Ag3Cu3P2S8 (P1) by r²SCAN -> largest shear thickness coupling k2 2.2 %, largest clamped film e31f 0.33 C/m², largest harvesting figure 1.3 GPa
Ca2LaSbO6 (Pc) by r²SCAN -> largest shear thickness coupling k2 0.9 %, largest clamped film e31f 0.59 C/m², largest harvesting figure 1.9 GPa
MoTeS (R3m) by r2SCAN+rVV10 and r2SCAN -> largest shear thickness coupling k2 5.2 %, largest clamped film e31f 0.79 C/m², largest harvesting figure 3.6 GPa
ordered Ga0.5Al0.5As0.5P0.5 (R3m) by r²SCAN -> largest shear thickness coupling k2 0.2 %, largest clamped film e31f 0.12 C/m², largest harvesting figure 0.2 GPa
half-Heusler TiRhSb by r²SCAN -> largest shear thickness coupling k2 5.2 %, largest clamped film e31f 1.06 C/m², largest harvesting figure 4.8 GPa
Bi5CuS8 (C2) by r²SCAN -> largest shear thickness coupling k2 4.0 %, largest clamped film e31f 1.12 C/m², largest harvesting figure 1.6 GPa
AlCr2VO6 (R3) by r2SCAN+U and HSE06 -> largest shear thickness coupling k2 0.5 %, largest clamped film e31f 0.48 C/m², largest harvesting figure 2.1 GPa
NiTa2O6 (P321) by r2SCAN+U and HSE06 -> largest shear thickness coupling k2 0.5 %, largest clamped film e31f 0.87 C/m², largest harvesting figure 4.0 GPa
Dy3NiGaS7 (P63) by r2SCAN and HSE06 -> largest shear thickness coupling k2 3.2 %, largest clamped film e31f 0.47 C/m², largest harvesting figure 1.7 GPa
SrCl2·6H2O (P321) by r2SCAN+rVV10 and r2SCAN -> largest shear thickness coupling k2 0.0 %, largest clamped film e31f 0.02 C/m², largest harvesting figure 0.01 GPa
KBi(SO4)Cl2 (P212121) by r²SCAN -> largest shear thickness coupling k2 2.6 %, largest clamped film e31f 0.22 C/m², largest harvesting figure 0.52 GPa
Mg2TaVO6 (R3) by r2SCAN+U and HSE06 -> largest shear thickness coupling k2 1.8 %, largest clamped film e31f 0.82 C/m², largest harvesting figure 3.5 GPa
Y(HCO2)3 (R3m) by r²SCAN -> largest shear thickness coupling k2 3.2 %, largest clamped film e31f 0.37 C/m², largest harvesting figure 1.9 GPa
Ta3W(PO4)6 (R3) by r2SCAN+U and HSE06 -> largest shear thickness coupling k2 0.2 %, largest clamped film e31f 0.12 C/m², largest harvesting figure 0.19 GPa
beta-CdP2 (P43212) by r²SCAN -> largest shear thickness coupling k2 0.0 %, largest clamped film e31f 0.01 C/m², largest harvesting figure 0 GPa
Cu2BeSnSe4 (I-4) by r²SCAN -> largest shear thickness coupling k2 0.2 %, largest clamped film e31f 0.10 C/m², largest harvesting figure 0.1 GPa
Cu(NO3)2 (Pmn21) by r2SCAN and HSE06 -> largest shear thickness coupling k2 1.5 %, largest clamped film e31f 0.17 C/m², largest harvesting figure 0.77 GPa
GaAl2As3 (Cc) by r²SCAN -> largest shear thickness coupling k2 0.3 %, largest clamped film e31f 0.12 C/m², largest harvesting figure 0.2 GPa
ZnTa2O6 (P321) by r²SCAN -> largest shear thickness coupling k2 0.5 %, largest clamped film e31f 0.84 C/m², largest harvesting figure 3.1 GPa
SrGeS2 (Pm) by r²SCAN -> largest shear thickness coupling k2 3.3 %, largest clamped film e31f 0.51 C/m², largest harvesting figure 2.5 GPa
ordered Mg0.2Zn0.8Te (P3m1) by r2SCAN+rVV10 and r2SCAN -> largest shear thickness coupling k2 0.2 %, largest clamped film e31f 0.07 C/m², largest harvesting figure 0.06 GPa
In3AsP2 (Cc) by r2SCAN+rVV10 and r2SCAN -> largest shear thickness coupling k2 0.0 %, largest clamped film e31f 0.01 C/m², largest harvesting figure 0 GPa
Na2ThF6 (P321) by r²SCAN -> largest shear thickness coupling k2 3.3 %, largest clamped film e31f 0.35 C/m², largest harvesting figure 2.1 GPa
AgInGeTe4 (I-4) by r2SCAN+rVV10 and r2SCAN -> largest shear thickness coupling k2 0.9 %, largest clamped film e31f 0.17 C/m², largest harvesting figure 0.26 GPa